monoclinic zirconium(IV) oxide, Al$_\text{Zr}$-Va$_\text{O}$ associate, charge +2, spin 1/2, on the O site with 3 Zr at a mean 2.09 Å, about C1 symmetry, nucleus: O with 1 Al at 1.86 Å and 1 Zr at 2.15 Å, with the most spin by PBEsol on HSE06 geometries => a$_{iso}$(¹⁷O) -28.0 MHz, ¹⁷O anisotropic HFCC A$_{aniso}$ (A∥ = A$_{iso}$ + 2A_aniso) -96.8 MHz, ¹⁷O quadrupolar coupling constant C$_{Q}$ -8.87 MHz, spin-up minus spin-down electron count in the atom's Voronoi cell 0.642 electrons
Pt_S in free-standing monolayer 1T-HfS$_{2}$ by rev-vdW-DF2 (remark: the same atoms are lower as another defect; an unsure charge correction; such values missed their lab check) => (2+/0) transition level above the valence band -0.44 eV, (2+/0) transition level below the conduction band 1.66 eV, (+2/0) charge transition level relative to the vacuum level -6.96 eV
MgO (magnesium monoxide) in Fm$\bar{3}$m, Ti$_\text{Mg}$-Va$_\text{Mg}$ associate, charge -2, spin 1, about C2v symmetry, nucleus: O with 5 Mg at 2.02 to 2.11 Å and 1 Ti at 2.20 Å, 2.2 Å from the atom with the most spin, mean of 2 alike by DFT-HSE06 => a$_{iso}$(¹⁷O) 1.21 MHz, ¹⁷O anisotropic HFCC A$_{aniso}$ (A∥ = A$_{iso}$ + 2A_aniso) 1.70 MHz, ¹⁷O quadrupolar coupling constant C$_{Q}$ -0.31 MHz, asymmetry parameter of the electric-field-gradient (EFG) tensor 0.07, spin-up minus spin-down electron count in the atom's Voronoi cell 0.056 electrons, p-orbital spin population in the atom's PAW sphere 0.015 electrons
W(110) + 3.5 Br nm⁻² (terrace), etch step *WBr4 + *Br → WBr5(g) (the W is an adatom, and takes Br from the terrace), in-plane supercell area: 1.13 nm2 by RPBE//r2SCAN+rVV10 (remark: not checked against measurements; a higher saddle may lie on the way; other bonds change too; the open-shell product is less sure; the saddle may be that of another motion) => E$_{a}$,overall (largest rise from any state to a later one, incl. desorption) 4.01 eV